DFT results

* an adlayer of CH on Si-terminated C54-TiSi2(111), 1.36 nm² cell: optB88-vdW//rev-vdW-DF2 (remark: not checked against measurements) integral formation energy per adsorbate at 0.7 nm⁻², CH4(g)/H2(g) references 1.12 eV, integral formation energy per adsorbate at 2.2 nm⁻², CH4(g)/H2(g) references 1.05 eV, integral formation energy per adsorbate at 4.4 nm⁻², CH4(g)/H2(g) references 1.01 eV